Calculated properties

| formula | case | method | remark | result |
|---|---|---|---|---|
| oxidative reaction of the HO2⁻ ion with the Ge–Ge linkage of Ge(GeH3)2(OH)–GeH3 (a molecular model of germanium) in aqueous medium | 3 additional explicit waters, etchant concentration 1 mol L⁻¹, via a stepwise oxidation mechanism, not the lowest route located | ωB97M-V/SMD//B3LYP-D4 | this method missed its lab check; rough, as a constrained structure stands in for a saddle; ωB97M-V's barriers for Ge and SiGe are far above those from measured etch rates | maximum Gibbs energy rise from the reactants or any minimum to a later transition state at 25 °C 82.8 kJ mol⁻¹ |
| the aqueous oxidation of the Ge-Si bond of GeH2(SiH3)-SiH3 (a cluster model of SiGe) by HO2⁻ | no further explicit waters, etchant at 1 mol/L, multistep oxidation | DLPNO-CCSD(T)/CBS//B3LYP-D4 plus ωB97M-V/SMD solvation | this method missed its lab check; with so few waters the separated reactants lie too high, so the etchant seems too reactive; ωB97M-V's barriers for Ge and SiGe are far above those from measured etch rates | Gibbs free energy barrier at 25 °C (largest rise from the reactants or any preceding minimum, including off-path minima) 29.8 kJ mol⁻¹; lg(k/s⁻¹) per bond from Eyring theory at 25 °C and c(etchant) = 1 mol/L 7.6 |
| wet-chemical oxidation of SiGe by aqueous H2O2 as modeled at the Si-Si bond of the SiH(GeH3)2-SiH3 cluster | 3 additional explicit waters, etchant concentration 1 mol L⁻¹, via a stepwise oxidation mechanism, not the lowest route located | ωB97M-V/C-PCM//B3LYP-D4 | this method missed its lab check | maximum Gibbs energy rise from the reactants or any minimum to a later transition state at 25 °C 147.5 kJ mol⁻¹ |
| reaction Si(SiH3)F2-SiH3 + HCl (Si-Si cleavage, aqueous, Si cluster model) | 1 M pre-complexed etchant, +3 explicit H2O, associative route | PBE0-D3(BJ)/SMD//B3LYP-D4 | this method missed its lab check | maximum Gibbs energy rise from the reactants or any minimum to a later transition state at 25 °C 119.8 kJ mol⁻¹; base-10 logarithm of the per-bond Eyring rate in s⁻¹ at 25 °C and a pre-associated etchant concentration of 1 mol L⁻¹ -8.2 |
| aqueous cleavage of the Si-O bond of Si(CH3)3-OSiH3 (a cluster model of a low-k organosilicate) by HO2⁻ (keeping its O-O bond) | 1 M etchant, 3 more waters treated explicitly, associative channel | LC-ωPBE-D3(BJ)/SMD//B3LYP-D4 | this method missed its lab check | maximum Gibbs energy rise from the reactants or any minimum to a later transition state at 25 °C 68.1 kJ mol⁻¹; lg(k/s⁻¹) per bond from Eyring theory at 25 °C and c(etchant) = 1 mol/L 0.9 |
| P–O bond cleavage by H2O in the PSG cluster model PO(OH)2-OPO(OH)2 in aqueous solution | direct mechanism in pure water, no adduct, 3 extra explicit H2O | PBE0-D3(BJ)/SMD//B3LYP-D4 | this method missed its lab check | maximum Gibbs energy rise from the reactants or any minimum to a later transition state at 25 °C 107.8 kJ mol⁻¹; log10 of the Eyring rate constant per bond (s⁻¹) in pure water at 25 °C -6.1 |
| cleavage of the germanium–hydrogen bond by aqueous F⁻ in germanium modeled as a GeH(GeH3)2–H cluster | direct mechanism with no adduct intermediate, 6 additional explicit waters, etchant concentration 1 mol/L | ωB97M-V/SMD//B3LYP-D4 | this method missed its lab check; ωB97M-V's barriers for Ge and SiGe are far above those from measured etch rates | maximum Gibbs energy rise from the reactants or any minimum to a later transition state at 25 °C 159.7 kJ mol⁻¹; lg(k/s⁻¹) per bond from Eyring theory at 25 °C and c(etchant) = 1 mol/L -15.2; log10 k_Eyring (second order, per bond, k in L mol⁻¹ s⁻¹, dilute limit, 25 °C) -15.2 |
| the aqueous cleavage of the Sn-O bond of Sn(OH)3-OZn(OH)(H2O)2 (a cluster model of an oxide of In, Ga, Zn or Sn, such as IGZO or ITO) by acid hydrolysis with H3O⁺ | 3 further explicit waters, etchant at 1 mol/L, hydrolysis | PBE0-D3(BJ)/SMD//B3LYP-D4 | this method missed its lab check; the metal has fewer neighbors than in many solids, so may react far more easily than its film; the metal may hold too few waters; ωB97M-V's barriers on metals are below measured ones; forms with a further bridge, which can be much lower, were left out | maximum Gibbs energy rise from the reactants or any minimum to a later transition state at 25 °C 66.0 kJ mol⁻¹; lg(k/s⁻¹) per bond from Eyring theory at 25 °C and c(etchant) = 1 mol/L 1.2 |